m-HfO2(-111) fluorinated to 18.3 F per nm², reaction Hf* + 4 F* + 3 NH3(g) → Hf vacancy + HfF(NH2)3(g) + 3 HF(g) at a top Hf atom (originally bonded to 6 F; already out on the surface, 6.3 Å from its lattice site), 1.31 nm² supercell with the surface rebuilt by rev-vdW-DF2//r²SCAN+rVV10 (remark: r2SCAN+rVV10 missed its lab check on which materials etch; the surface has many rebuilt forms, and lower ones may exist; the surface is metastable, as it has a lower form) => overall energy of reaction per atom etched 5.56 eV
InF3 bulk (R-3c), etch reaction InF3(s) + 2 CH3CN(g) → InF3(CH3CN)2(g) by rev-vdW-DF2//r²SCAN+rVV10 (remark: only r2SCAN+rVV10 has a lab check's verdict) => overall energy of reaction per atom etched 1.37 eV
SnF4 bulk (I4/mmm), etch reaction SnF4(s) + 2 HBr(g) → SnF2Br2(g) + 2 HF(g) by RPBE//r²SCAN+rVV10 (remark: only r2SCAN+rVV10 has a lab check's verdict) => overall energy of reaction per atom etched -0.83 eV
sixfold-coordinated site on the α-AlF3 (01-12) surface, reaction Al* + 3 F* + 2 SiBr4(g) → Al vacancy + AlFBr2(g) + 2 SiFBr3(g) at a top Al atom (originally bonded to 6 F), surface area of 1.92 nm² per cell by rev-vdW-DF2//r²SCAN+rVV10 (remark: r2SCAN+rVV10 missed its lab check on which materials etch) => overall energy of reaction per atom etched 4.34 eV
MnCl2 bulk (R-3m), etch reaction MnCl2(s) + 2 H2O(g) → Mn(OH)2(g) + 2 HCl(g) by RPBE//r²SCAN+rVV10 (remark: only r2SCAN+rVV10 has a lab check's verdict) => overall energy of reaction per atom etched 2.56 eV
(-111)-oriented HfF4 surface, reaction Hf* + 4 F* + 2 HCl(g) → Hf vacancy + HfF2Cl2(g) + 2 HF(g) at a top Hf atom (originally bonded to 6 F), surface area of 1.78 nm² per cell by HSE06-D3(BJ)//r²SCAN+rVV10 (remark: r2SCAN+rVV10 missed its lab check on which materials etch) => overall energy of reaction per atom etched 3.04 eV
GaF3(01-12) surface at a six-coordinate site, reaction Ga* + 3 F* + 3 H(Me2amd)(g) → Ga vacancy + Ga(Me2amd)3(g) + 3 HF(g) (Me2amd = N,N'-dimethylacetamidinate) at a top Ga atom (originally bonded to 6 F), surface area of 2.01 nm² per cell by ωB97M-V//r²SCAN+rVV10 (remark: r2SCAN+rVV10 missed its lab check on which materials etch) => overall energy of reaction per atom etched 4.50 eV
ZnF2 bulk (P42/mnm), etch reaction ZnF2(s) + CH3CN(g) → ZnF2(CH3CN)(g) by HSE06-D3(BJ)//r²SCAN+rVV10 (remark: only r2SCAN+rVV10 has a lab check's verdict) => overall energy of reaction per atom etched 1.93 eV